When Al on In's site next to Mg on In's site in bixbyite In2O3 (Ia-3) (charge 0, spin 1/2, on the In site with 6 O at a mean 2.18 Å and the In site with 6 O at a mean 2.19 Å, about C1 symmetry, nucleus: In with 6 O at 2.12 to 2.26 Å, 2.26 Å from the atom with the most spin) is calculated with PBEsol on HSE06 geometries (remark: a lower, rearranged state exists; the isotropic part lacks core polarization), the indium-115 isotropic HFC constant is -94.3 MHz and the ¹¹⁵In dipolar hyperfine coupling T (A∥ = A_iso + 2T) is -1.98 MHz. We ran DD-PBE0 on HSE06 geometries on a Fe_In center in zinc-blende InP (F-43m) (charge -1, spin 2, about D2d symmetry, nucleus: In with 4 P at 2.56 Å, 8.34 Å from the atom with the most spin, mean of 4 alike) (remark: the isotropic part lacks core polarization) and found that its indium-115 isotropic HFC constant is 3.08 MHz and its ¹¹⁵In dipolar hyperfine coupling T (A∥ = A_iso + 2T) is 0.19 MHz.